Calculated properties

TiTa2Si2 (P4/mbm) by PET-MAD-S 1.6 (machine-learned potential) => formation energy per atom -0.72 eV per atom
MgCdZnS3 (P1, triclinic), on the lattice of MgCdZnSe3 by DFT (PBEsol) (remark: without LO-TO splitting) => highest phonon wavenumber at q = 0 (without LO–TO splitting) 268 1/cm
ordered Cd0.125Hg0.5Zn0.375S (P3m1, trigonal) by HSE12s => calculated electronic band gap 1.11 eV
In5Al2P4As3 (R3m) by rev-vdW-DF2 => hole effective mass (harmonic mean over directions) 0.120 m_0